Computed values

DFT-HSE06 gives a Si vacancy near the interface of SiO2 on Si(110) (6.7 Å into the Si from interface 1, at a site bonded to 4 Si) (remark: one site in one model; a nearby site is lower; a lower state of another sort isn't counted; this method missed its lab check) a transition level above valence band of Si (-1/-2) of 0.92 eV, a transition level below conduction band of Si (-1/-2) of 0.20 eV, a transition level above valence band of amorphous SiO2 (-1/-2) of 4.47 eV and a transition level below conduction band of amorphous SiO2 (-1/-2) of 3.00 eV.